Calculations on the solute element Co at the (111)-oriented free surface of rhodium (Rh) (Fm-3m) (Co adsorbed at a terrace fcc site, one atom every 8.0 Å along the step direction, unreconstructed stepped (332) surface with 12.3 Å wide terraces separated by close-packed, {111}-microfaceted B steps) with DFT-PBEsol yield an atomic magnetic moment of cobalt of 2.0 μB.